crystal	space group	case	method	formation enthalpy [eV]
rhombohedral LaSc2BiO6	R3	neutral O monovacancy (3-fold site), 30-atom supercell, elemental reference states	SevenNet-l3i5+D3(BJ) (machine-learned potential)	5.53